Simulation summary

crystal, symmetry, system, functional, remark, result
BaSr3Pd, "I4mm, no. 107", "(100)-oriented surface, 12.1 Å thick", BLYP, doubtful: it includes the strain energy of another functional's geometry, surface formation energy 0.39 J m-2
Rb2LiRhBr6, P-3m1, -, DFT-r2SCAN, -, cell volume per atom 30.3 Å³ per atom
Sr2CaBN3, P4/mmm, -, SCAN+rVV10, -, calculated smallest valence-to-conduction band gap at the same k-point 1.188 eV
VPd2NiGe2, P21/m, "(001) surface, 14.4 Å film", DFT-PBEsol, -, density of electronic states g(E) within roughly 0.2 eV on either side of the Fermi level 0.640 states/eV per atom; spin polarization near the Fermi level 22.14 %; maximum spin magnetic moment on a single atom 1.727 Bohr magnetons
ZrP2O6F2, P-3m1, -, SevenNet-0+D3(BJ) (machine-learned potential), -, cell volume per atom 13.7 Å³ per atom
Ta4AlS8, "I-4m2, no. 119", -, DFT-HSE06, -, density of electronic states g(E) within roughly 0.4 eV on either side of the Fermi level 0.385 states/eV per atom
NiSiP2, "P-4m2, no. 115", "neutral Ni monovacancy (V_Ni), 32-atom host supercell, chemical potentials taken from the elemental phases", r²SCAN+rVV10, -, E_f 2.12 eV
Zr4N5, C2/m, "(001) surface, 6.8 Å film", r²SCAN+rVV10, -, work function φ 3.63 eV
Ca5Ge3O, "Fmmm, no. 69", "In at the Ge position (In_Ge) (site 3 of 3), 1/12 substitution", DFT-PBEsol, -, a-axis length 10.86 Å; unit cell dimension b 10.97 Å; c-axis length 14.57 Å; mean separation between the doped site and its nearest neighbour (NN) 2.620 Å; relative change in mean atomic volume 1.305 %
SrNiH6, R-3m, "neutral H vacancy, 32-atom cell", DFT (LDA), -, calculated E_gap (HOMO-LUMO) 0.000 eV
Sc5SiS4, I4/m, -, DFT-PBEsol, -, elastic Debye temperature θD 529.4 K
Ta4N5, -, "slab cut parallel to the (100) plane, thickness ≈ 14 Å", HSEsol, -, work function φ 3.00 eV
VCo6Ge6, "P6/mmm, no. 191", "(10-11)-oriented surface, 11.2 Å thick", DFT-r2SCAN, doubtful: it includes the strain energy of another functional's geometry, surface formation energy 1.49 J m-2
LaY3Lu2N6, C2, -, PET-MAD-S 1.6 (machine-learned potential), -, cell volume per atom 14.8 Å³ per atom
PtPdSi, "Pm, no. 6", "Co at the Pt position (Co_Pt) (site 1 of 3), 1/12 substitution", DFT-HSE06, -, density of electronic states g(E) within roughly 0.4 eV on either side of the Fermi level 0.198 states/eV per atom
MnAl, Pm-3m, -, PBEsol+DMFT, -, maximum long-time d-shell magnetic moment in the paramagnetic phase 2.500 Bohr magnetons; largest unscreened (instantaneous) d-shell local moment 2.923 Bohr magnetons
K2CuBr3, "Pnma, no. 62", "neutral Br monovacancy (V_Br) (site 1 of 3), 48-site supercell", DFT-r2SCAN, -, net spin magnetisation per cell 1 Bohr magnetons; maximum spin magnetic moment on a single atom 0.177 Bohr magnetons
GeAs2Te4, "R-3m, no. 166", -, PBE0, -, calculated widest band gap in the vicinity of the Fermi level 0.812 eV; calculated E_gap (HOMO-LUMO) 0.812 eV
Ga9NAs8, "P31m, no. 157", "neutral As antisite on the Ga site (As_Ga) (site 1 of 4), 36-atom host supercell, chemical potentials taken from the elemental phases", DFT-PBEsol, -, E_f 1.52 eV
CdSnO2, Pmm2, -, r²SCAN+D3(BJ), doubtful: a label or description may not fit the structure that was computed, calculated E_gap (HOMO-LUMO) 0.766 eV
BaPtSn3, "I4mm, no. 107", "As at the Sn position (As_Sn) (8-fold site), 1/15 substitution", optB88-vdW, doubtful: it includes the strain energy of another functional's geometry, substitution energy E_sub 0.15 eV
2H-NbSe2, P63/mmc, "Sc substituting for Nb, 25% Sc", HSE12s, -, density of electronic states g(E) within roughly 0.4 eV on either side of the Fermi level 0.656 states/eV per atom
MgZn2S3, "P31m, no. 157", "As at the S position (As_S) (next to 4 Zn), 1/18 substitution", DFT-HSE06, doubtful: it includes the strain energy of another functional's geometry, substitution energy E_sub 2.97 eV
Ca3N2, P-3m1, "(10-11) surface, 14.8 Å film", DFT-HSE06, -, surface formation energy 0.73 J m-2
YNiO3, Pnma, -, PBEsol+DMFT, -, maximum long-time d-shell magnetic moment in the paramagnetic phase 0.661 Bohr magnetons; largest unscreened (instantaneous) d-shell local moment 1.382 Bohr magnetons; QP mass enhancement 2.879
Pd4Au3Sn2, "C2/m, no. 12", "(001)-oriented surface, 8.4 Å thick", DFT-HSE06, -, calculated energy gap 0.00 eV
TlAlI4, "P2_1/c, no. 14", "neutral interstitial Cu (Cu_i), 24-site supercell", DFT-PBEsol, doubtful: the cell isn't fully relaxed, net spin magnetisation per cell 0.333 Bohr magnetons; maximum spin magnetic moment on a single atom 0.042 Bohr magnetons
Ag2CuSnS4, "I-4, no. 82", "Bi at the Sn position (Bi_Sn), 1/4 substitution", BEEF-vdW, -, substitution energy E_sub 0.95 eV
VPt2Pd6, "Fmmm, no. 69", "(100)-oriented surface, 7.7 Å thick", DFT-r2SCAN, -, work function φ 4.93 eV
Zr2NiP2, P63/mmc, -, DFT-PBEsol, -, cell volume per atom 15.7 Å³ per atom
GeAs2, -, "neutral As vacancy (site 4 of 4) in a sheet, 48-atom cell", DFT-HSE06, -, calculated widest band gap in the vicinity of the Fermi level 0.812 eV; calculated E_gap (HOMO-LUMO) 0.812 eV; net spin magnetisation per cell 1 Bohr magnetons; maximum spin magnetic moment on a single atom 0.226 Bohr magnetons
Mn2Rh3Si, "Cmmm, no. 65", "(010)-oriented surface, 18.9 Å thick", DFT-PBEsol, -, density of electronic states g(E) within roughly 0.2 eV on either side of the Fermi level 0.502 states/eV per atom; spin polarization near the Fermi level 40.01 %; maximum spin magnetic moment on a single atom 3.981 Bohr magnetons